First-principles data

Crystal	System	Functional	Remark	Result
a-InGaZnO₄ with OH coverage of 6.9 nm⁻²	Zr atom (bonded to 3 N and 5 C, and to O of the surface) of intact adsorbed ZrCp(NMe2)3, surface coverage 0.86 nm⁻²	r2SCAN ΔSCF on r2SCAN+rVV10 geometries	not checked against measurements; one small patch, and a learned potential made the glass; the surface is metastable, as it has a lower form; at best metastable, as a reacted form is lower; less sure for a transition metal in a compound	core-level Zr 3d5/2 binding-energy shift (relative to Zr bonded to 3 N and 5 C in gaseous ZrCp(NMe2)3) 1.08 eV; initial-state part of the Zr 3d5/2 shift (relative to Zr bonded to 3 N and 5 C in gaseous ZrCp(NMe2)3) 2.10 eV; final-state (screening) part of the Zr 3d5/2 shift (relative to Zr bonded to 3 N and 5 C in gaseous ZrCp(NMe2)3) -1.02 eV
bare RuAl(110)	Zr atom (bonded to 4 N, and to Al of the surface) of intact adsorbed Zr(NMe2)4, coverage 1.00 per nm²	PBEsol ΔSCF on r2SCAN+rVV10 geometries	not checked against measurements; less sure for a transition metal in a compound	core-level Zr 3d5/2 binding-energy shift (relative to Zr bonded to 4 N in gaseous Zr(NMe2)4, after adding the adsorbate-free surface's work function) -0.33 eV
hydroxylated monoclinic ZrO2(-111), with 4.5 bridging OH per nm²	surface Zr atom (bonded to 6 O, and to N of the adsorbate; 1.5 Å below the adsorbate-free surface's top heavy atom) beside intact adsorbed pyridine, coverage 0.75 per nm²	PBEsol ΔSCF on r2SCAN+rVV10 geometries	its lab check passed, but had no case like this; less sure for a transition metal in a compound	zirconium 3d5/2 core-electron binding energy shift (ΔCEBE) from the same level in the substrate -0.20 eV
a-SiO₂ with OH coverage of 4.1 nm⁻²	Zr atom (in a molecule with no bond to the surface; bonded to 3 N and 5 C) of intact adsorbed ZrCp(NMe2)3, surface coverage 0.69 nm⁻²	HSE06 ΔSCF on r2SCAN+rVV10 geometries	not checked against measurements; one small patch, and a learned potential made the glass; the surface is metastable, as it has a lower form; at best metastable, as a reacted form is lower; less sure for a transition metal in a compound	core-level Zr 3d5/2 binding-energy shift (relative to Zr bonded to 3 N and 5 C in gaseous ZrCp(NMe2)3) 0.87 eV
TiN(100) (clean surface)	Zr atom (bonded to 4 Cl, and to N of the surface) of intact adsorbed ZrCl4, surface coverage 0.86 nm⁻²	PBEsol ΔSCF on r2SCAN+rVV10 geometries	not checked against measurements; less sure for a transition metal in a compound	Zr 3d5/2 BE shift from Zr with 4 bonded Cl neighbors in ZrCl₄ vapor (WF of the adsorbate-free surface added) -5.77 eV
β-Si₃N₄(0001) slab terminated by 6.0 NH₂ and 6.0 NH per square nanometer of surface	Zr atom (in Cl2H2NZr; bonded to N and 2 Cl, and to 4 N of the surface) of the adsorbed product of the step N-ZrCl3* + NH3 → N-ZrCl2(NH2)* + HCl (earlier: ZrCl4 binds at N-H and loses Cl as HCl), surface coverage 0.67 nm⁻²	HSE06 ΔSCF on r2SCAN+rVV10 geometries	not checked against measurements; the product may have lower forms; less sure for a transition metal in a compound	Zr 3d5/2 chemical shift referenced to the zirconium atom bonded to 4 Cl in the free ZrCl₄ molecule -4.41 eV
gaseous tetraisopropoxozirconium (Zr(OiPr)4)	Zr atom (bonded to 4 O), isolated molecule	r2SCAN ΔSCF on r2SCAN+rVV10 geometries	its lab check passed, but lacked some of these elements; less sure for a transition metal in a compound	Zr 3d5/2 chemical shift referenced to the zirconium atom bonded to 4 Cl in the free ZrCl₄ molecule -2.77 eV; initial-state contribution to the Zr 3d5/2 core-level shift relative to Zr bonded to 4 Cl in gas-phase ZrCl₄ -2.86 eV; electronic relaxation part of the zirconium 3d5/2 XPS shift, referenced to Zr attached to 4 Cl in ZrCl₄ vapour 0.09 eV
Ir(111) (clean surface)	Zr atom (bonded to 4 N, and to 2 Ir of the surface) of intact adsorbed Zr(NMe2)4, surface coverage 0.98 nm⁻²	PBEsol ΔSCF on r2SCAN+rVV10 geometries	not checked against measurements; less sure for a transition metal in a compound	core-level Zr 3d5/2 binding-energy shift (relative to Zr bonded to 4 N in gaseous Zr(NMe2)4, after adding the adsorbate-free surface's work function) 0.54 eV